Calculated properties

## Cu7Au (#187)
GFN1-xTB (tight binding) results
bulk elastic modulus: 81 GPa